First-principles data

When hexagonal CaGa2Pd4Y (space group P-6m2) is calculated with MACE-MPA-0 (machine-learned potential), the B0 is 72 GPa. We ran PBEsol on triclinic La2NaO2S4Ta (space group P1) and found that its B0 is 46 GPa. When Ta3Mo5 (space group Cmmm) is calculated with EAM (force field), the B0 is 236 GPa. When tetragonal HfMg2Zn3 (space group P4/mmm) is calculated with HSE06, the B0 is 66 GPa. When orthorhombic ordered YFe2Si0.5Ge1.5 (space group Amm2) is calculated with r2SCAN (remark: doubtful: it relaxed to a cell whose proportions differ from the given one's by over 8%), the B0 is 118 GPa. We ran BLYP on MgHgTe2 (space group Pmn21) and found that its B0 is 28 GPa. When tetragonal AgBiF4 (space group I41/amd) is calculated with PBEsol+D3, the B0 is 91 GPa. We ran PBEsol on trigonal FeLaO9Ru2Sr2 (space group P-3m1) and found that its B0 is 184 GPa.